DFT results

With HSE06, we obtain for LiHfIrGe (F-43m) a heat of formation of -0.9 eV per atom.